Computed values

GGA-PBEsol gives CdPbSSe [R3m, #160] a lowest optical phonon frequency at Γ (imaginary shown as negative) of 64.99 cm⁻¹.

GGA-PBEsol gives CSn3O8 [R3m, #160] a formation energy from the elements of -0.98 eV atom⁻¹.

GGA-PBE predicts that AlInAu [F-43m, #216] has an elastic stiffness constant C44 of 27.14 GPa, a Voigt-Reuss-Hill Poisson ratio ν_VRH of 0.363, a polycrystalline longitudinal sound velocity of 3.521 km/s, an isotropic aggregate VS of 1.634 km/s and an elastic Debye temperature θD of 196.9 K.

GGA-PBEsol predicts that PbFCl-type CaFBr [P4/nmm, #129] has a theoretical min. direct gap of 5.077 eV.

PBE+D3(BJ) predicts that GeSiN2 [R3m] has a density of 4.063 g/cm^3, an average nearest-neighbor distance of 1.820 Å, an a-axis lattice constant of 2.945 Å, a c-axis lattice parameter of 21.02 Å and an average Ge-site bond length (3 nearest neighbors) of 2.010 Å.

rev-vdW-DF2 gives ordered W0.5Mo0.5SSe [P-6m2, #187] a lowest optical phonon frequency at Γ (imaginary shown as negative) of 26.13 cm⁻¹.

rigid-ion Morse (force field) predicts that Sn2ZnCaO6 [R3, #146] has an incompressibility of 130 GPa.

PET-OMat-S (machine-learned potential) predicts that Mo2VTaP4 [Pmm2, #25] has a lowest optical phonon frequency at Γ (imaginary shown as negative) of 83.86 cm⁻¹.

r²SCAN predicts that ordered Hf0.5Ti0.5GeSi [C2, #5] (uniaxial strain ε = +0.8% along [001]) has a DOS within ~0.2 eV of EF of 0.324 states/eV per atom, an energy relative to the unstrained structure of 0.900 meV per atom and a uniaxial stress (tension positive) of 2.357 GPa.

PBE+U predicts that LiSrMnF6 [Cc] has an atomic volume of 14.2 Å³/atom.

PBEsol+U predicts that NaY2FeO6 [R-3] (-1.5% uniaxial strain along [0001]) has a hole effective mass (harmonic mean over directions) of 1.203 m_e and a maximum atom-resolved spin moment of 3.046 μ_B.

PET-OMat-S (machine-learned potential) gives ordered In0.2Ga0.6Al0.2As [R3m, #160] a GH of 34.16 GPa, an aggregate Young's modulus Y (VRH) of 85.58 GPa, a Voigt-Reuss-Hill Poisson ratio ν_VRH of 0.253, a theoretical Vickers hardness (Hv, empirical model) of 5.158 GPa, a polycrystalline longitudinal sound velocity of 4.619 km/s and an isotropic aggregate VS of 2.657 km/s.

SevenNet-0 (machine-learned potential) gives SrMg2CO [P3m1] (-2.4% biaxial strain in the (10-10) plane) a lowest optical phonon frequency at Γ (imaginary shown as negative) of 128.3 cm⁻¹.

GGA-PBE gives ordered Ba0.5Ca0.5VO3 [P4/mmm, #123] (spin polarization neglected) a theoretical Eg of 0.00 eV.

LDA predicts that ordered Ga0.5Al0.5As0.5Sb0.5 [Pmm2, #25] (-3% isotropic strain within the (001) plane) (remark: doubtful: the gap is so narrow that the bands may be crossed or inverted) has a theoretical Eg of 0.06 eV.

GGA-PBE gives ordered LiTa0.5Nb0.5O3 [R-3, #148] (uniaxial strain ε = +1.5% along [0001]) an a-axis lattice constant of 5.186 Å, a c-axis lattice parameter of 14.06 Å, a density of 5.836 g/cm^3, an average nearest-neighbor distance of 2.001 Å, a distance from tantalum to the closest atom in its first coordination shell of 2.004 Å and a largest Ta–ligand distance in the first coordination shell of 2.004 Å.